DFT results

We ran HSE on Si substituting for As (site 2 of 4) in InGa2Al3As6 [R3] (1 in 24) and found that its theoretical widest DOS gap near the Fermi level E_F is 1.486 eV and its theoretical ε(lowest unoccupied) − ε(highest occupied) is 0.000 eV.
When orthorhombic InGa5As3Sb3 [Pmm2] is calculated with HSE, the theoretical widest DOS gap near the Fermi level E_F is 0.517 eV and the theoretical ε(lowest unoccupied) − ε(highest occupied) is 0.517 eV.
When orthorhombic BiNO4 [Aem2] is calculated with DD-r2SCANH, the theoretical widest DOS gap near the Fermi level E_F is 5.163 eV and the theoretical ε(lowest unoccupied) − ε(highest occupied) is 5.163 eV.
When Ni substituting for Ag (site 2 of 2) in Ba2Ag2Se3 [P-1] (1 in 8) is calculated with HSE, the theoretical widest DOS gap near the Fermi level E_F is 1.805 eV, the theoretical ε(lowest unoccupied) − ε(highest occupied) is 1.805 eV, the total spin moment per cell is 1 μB and the largest atomic spin magnetic moment is 0.985 μB.
We ran r²SCAN on a neutral Ge antisite on the Cd site (Ge_Cd) in monoclinic Cu2CdGeSe4 [Pc] (32-atom simulation cell) and found that its theoretical widest DOS gap near the Fermi level E_F is 0.467 eV and its theoretical ε(lowest unoccupied) − ε(highest occupied) is 0.467 eV. When undoped Cu2CdGeSe4 (α, stannite type, I-42m) is measured, the band gap is 1.2 eV.
When a Te-on-Se substitution (Te_Se) in orthorhombic CaSeO4 [Cmce] (1 out of 4) is calculated with DD-r2SCANH, the theoretical widest DOS gap near the Fermi level E_F is 7.327 eV and the theoretical ε(lowest unoccupied) − ε(highest occupied) is 7.327 eV.
We ran HSE on a 2D sheet of TiSn3S2Se6 and found that its theoretical widest DOS gap near the Fermi level E_F is 0.773 eV and its theoretical ε(lowest unoccupied) − ε(highest occupied) is 0.773 eV.
When BeZn7Te8 [Amm2] is calculated with HSE, the theoretical widest DOS gap near the Fermi level E_F is 2.409 eV and the theoretical ε(lowest unoccupied) − ε(highest occupied) is 2.409 eV.